LiSc4Se5S (space group No. 12), (010)-oriented surface by DFT (r2SCAN) → workfunction 3.68 eV
NiAs-type ScTe (space group P63/mmc), (10-12) surface by DFT (r2SCAN) → workfunction 3.15 eV
tetragonal Fe2B (space group I4/mcm), (310) surface by DFT (r2SCAN) → workfunction 4.40 eV [measured: Fe2B (I4/mcm): work function 3.3 eV]
Ti4Al3 (space group No. 191), (10-12)-oriented surface by DFT (r2SCAN) → workfunction 4.03 eV
W5Si3 (space group No. 140), (111)-oriented surface by DFT (r2SCAN) → workfunction 4.55 eV
cubic perovskite BaBiO3, (100)-oriented surface by DFT (r2SCAN) → workfunction 4.76 eV
BaPd5P3 (space group No. 63), (130)-oriented surface by DFT (r2SCAN) → workfunction 3.90 eV
TiW3 (space group Fm-3m), (110) surface by DFT (r2SCAN) → workfunction 4.79 eV